DFT results

orthorhombic WMo2N3 (Cmc21), at 5 GPa by WC => near-Fermi-level density of states (DOS, window half-width ≈ 0.4 eV) 0.461 states/eV per atom
tetragonal Cs3Rb2Br2I3 (I4/mmm) by PET-OMAD-S (machine-learned potential) => atomic volume 49.3 A^3/atom
rocksalt stannous sulfide (Fm-3m) by DFT-LDA (remark: without LO-TO splitting) => highest Γ-point phonon frequency 55 1/cm
rhombohedral InAlO3 (R32), R32 order with 75% unlike pairs by SevenNet-0+D3(BJ) (machine-learned potential) => atomic volume 10.7 A^3/atom